DFT-r2SCAN predicts that the 197Au Mössbauer spectrum of CoPd4Au in Pmmm has a quadrupole splitting (Au) of -0.38 mm/s, a field gradient Vzz (Au) of -3.23 ×10²¹ V/m² and a field gradient's asymmetry (Au) of 0.84. r²SCAN+rVV10 and r²SCAN gives MgZnTe2 in I-42d a hole polaron mass of 0.82 m_e. DFT-r2SCAN gives Zr4IrCu in I422 a quadrupole coupling size (Ir) of 189 MHz and a highest NQR line (Ir) of 94.6 MHz. r²SCAN with HSE06 band edges predicts that interstitial Cd in Ca9CdO10 in C2/m (in the growth that favours it most) (remark: further charges may be stable) has a formation energy with Fermi level at valence band top (charge +2) of 0.99 eV. r²SCAN+SOC predicts that K2CrAs2 in Ibam has a magnetic anisotropy constant of 0.029 MJ/m³ and a magnetic anisotropy energy of 0.027 meV per magnetic atom. DFT-r2SCAN gives the 197Au Mössbauer spectrum of Na2AuAs in Cmcm a quadrupole splitting (Au) of -5.04 mm/s, a field gradient Vzz (Au) of -45.5 ×10²¹ V/m² and a field gradient's asymmetry (Au) of 0.51. DFT-HSE06 predicts that the point defect Sb_Sn in stannite Cu2HgSnTe4 has a transition level above valence band (+1/0) of 0.30 eV and a transition level below conduction band (+1/0) of 0.09 eV. DFT-r2SCAN predicts that Bi4Ir6O19 in I23 has a quadrupole coupling size (Ir) of 471 MHz and a highest NQR line (Ir) of 241 MHz. r²SCAN+SOC predicts that Fe6PdPt5 in Immm has an orbital moments (spins along b, Pd) of 0.008 μB and an orbital moments (spins along c, Pd) of 0.019 μB. DFT-HSE06 gives the point defect H_i in K2SeBr6 in P4/mnc (remark: further charges may be stable) a transition level above valence band (+1/-1) of 1.61 eV and a transition level below conduction band (+1/-1) of 0.86 eV. r²SCAN+rVV10 predicts that CdAu2Br8 in C2/c has a field gradient Vzz (Au) of 2.12 ×10²¹ V/m², a field gradient's asymmetry (Au) of 0.56, a quadrupole coupling size (Au) of 28.1 MHz and a highest NQR line (Au) of 14.8 MHz. DFT-HSE06 predicts that a random alloy of Ge0.938V0.062S in Pnma has a calculated band gap of 1.73 eV. DFT-HSE06 predicts that Ti3PoCl7 in P3m1 has a sizes of the largest moments within atomic spheres (Ti) of 0.84 μB. r²SCAN+SOC predicts that negative charge carriers (e⁻) in Ba2V2O7 in P-1 (remark: The electrons are so heavy that they may hop rather than move in bands, which the calculation assumes) has a highest power factor over relaxation time (300 K) of 3.9 ×10¹⁰ W/(m K² s), a highest power factor over relaxation time (600 K) of 4.0 ×10¹⁰ W/(m K² s) and a highest power factor over relaxation time (900 K) of 3.5 ×10¹⁰ W/(m K² s). r²SCAN+SOC gives Fe4Pd3Pt in Pmma an orbital moments (spins along c, Pt) of 0.100 μB. DFT-r2SCAN predicts that BiAuO2 in R-3m has a quadrupole coupling size (Au) of 521 MHz and a highest NQR line (Au) of 260 MHz.